When the reaction O-H* + Ti(OiPr)4 → O-Ti(OiPr)3* + iPrOH (first ligand exchange) on hydroxylated monoclinic ZrO2(001), with 7.5 bridging OH per nm² (1.07 nm² cell) is calculated with r2SCAN+rVV10 (remark: crowded by its periodic images), the H-O distance at the transition state (a bond that the reaction forms) is 1.15 Å, the Ti-O distance at the transition state (a bond that the reaction forms) is 2.23 Å, the O-H distance at the transition state (a bond that the reaction breaks) is 1.25 Å, the Ti-O distance at the transition state (a bond that the reaction breaks) is 2.01 Å and the lower bound on the transition state's imaginary frequency is 210 cm-1.
When the reaction C3H9OSi* + H* → C3H10OSi at a full inhibitor layer of chlorotrimethylsilane (bound by SiMe3Cl + H* → SiC3H9* + HCl; 2.7 per nm²) on amorphous Al2O3 with 7.2 OH per nm² (1.11 nm² cell) is calculated with r2SCAN+rVV10 (remark: one patch of a glass that a learned potential made; the slab has a lower form), the H-O distance at the transition state (a bond that the reaction forms) is 1.16 Å, the O-H distance at the transition state (a bond that the reaction breaks) is 1.27 Å, the O-Al distance at the transition state (a bond that the reaction breaks) is 1.94 Å, the lower bound on the transition state's imaginary frequency is 823 cm-1 and the zero-point correction to the activation barrier is -0.11 eV.
When the reaction OH* + toluidine → C7H8N* + H2O (toluidine = p-toluidine) on amorphous SiO2 film surface with an areal OH density of 4.1/nm² (1.45 nm² cell) is calculated with r2SCAN+rVV10 (remark: one patch of a glass that a learned potential made; the slab has a lower form), the H-O distance at the transition state (a bond that the reaction forms) is 1.28 Å, the Si-N distance at the transition state (a bond that the reaction forms) is 1.84 Å, the N-H distance at the transition state (a bond that the reaction breaks) is 1.24 Å, the Si-O distance at the transition state (a bond that the reaction breaks) is 2.08 Å, the lower bound on the transition state's imaginary frequency is 1114 cm-1 and the zero-point correction to the transition-state energy (relative to the separated reactants) is -0.03 eV.
When the reaction BuSH → SBu* + H* (by S-H scission; BuSH = butanethiol) on a-HfO2 (F coverage: 6.7 nm⁻²) (1.19 nm² cell) is calculated with r2SCAN+rVV10 (remark: one patch of a glass that a learned potential made; the slab has a lower form), the H-O distance at the transition state (a bond that the reaction forms) is 1.20 Å, the S-Hf distance at the transition state (a bond that the reaction forms) is 2.69 Å, the S-H distance at the transition state (a bond that the reaction breaks) is 1.65 Å and the lower bound on the transition state's imaginary frequency is 649 cm-1.